First-principles data

We ran MACE-MPA-0 (machine-learned potential) on cubic SrCaAuAs (No. 216) and found that its lowest Γ-point phonon frequency excluding acoustic modes (imaginary reported as negative) is 72.13 cm-1.
When tetragonal LaFe<sub>2</sub>Ge<sub>2</sub> (No. 139) is calculated with PET-OMAD-S (machine-learned potential), the lowest Γ-point phonon frequency excluding acoustic modes (imaginary reported as negative) is 99.66 cm-1.